Computed values

| crystal | space group | case | theory | cleavage energy [J/m2] |
|---|---|---|---|---|
| HfTaS₃Se | Pm | 2D sheet, 3 monolayers | rVV10 | 0.46 |
| SbSe₂ | C2/m | 2D sheet, 2 monolayers | HSE06+D3 | 0.26 |